DFT results

interstitial O near the interface of amorphous Al2O3 on amorphous InGaZn4O7, 0.7 Å into the amorphous Al2O3 from interface 1, bonded to 1 Al + 3 Zn at charge +1, bonded to 1 Al + 1 Ga + 1 Zn at charge -2; TASK (remark: one site in one model; one charge is only metastable; the glass itself may hold the carrier; the defect moves or rebonds away from this site; not converged with the cell's size; its depth differs with its charge; the same calculation in HSE06 missed its lab check); (+1/-1) charge transition level above the a-InGaZn4O7 VBM -0.01 eV
N_O with added H near the a-HfO2/a-InGaZn4O7 interface, 2.7 angstroms inside the InGaZn4O7 (amorphous) from interface 1; r2SCAN (remark: one site in one model; one charge is only metastable; the passivant doesn't stay bonded at the defect; includes a wider rearrangement of the stack; an unsure charge correction; its depth differs with its charge; the same calculation in HSE06 missed its lab check); (+4/+3) charge transition level above the a-InGaZn4O7 VBM 2.37 eV